Simulation summary

We ran HSE06 ΔSCF on r2SCAN+rVV10 geometries on a surface O atom (bonded to 2 H and Zr; accepting an H bond from O, donating an H bond to O; 0.7 Å above the adsorbate-free surface's top heavy atom) beside reacted H2O2 (split into HO2 (on Zr) and H (on O)) on ZrO2(-111) (monoclinic, hydroxylated, bridging OH at 4.5 nm⁻²) (coverage 0.75 per nm²) (remark: its lab check passed, but had no case like this; other products may be lower) and found that its O 1s binding energy (referenced to the vacuum level of the adsorbate-free surface, calibrated to one measured line) is 538.60 eV and its EB(O 1s) − EB(substrate O 1s) is 3.97 eV.
When interstitial Cl (Cl_{i}) in Ni (Fm-3m, cubic) (ferromagnetic, most stable site, Cl next to 6 Ni, Cl taken from Cl2 gas) is calculated with RPBE (remark: not checked against measurements), the solution energy without ZPE correction is 4.69 eV and the ZPE-corrected solution energy is 4.74 eV.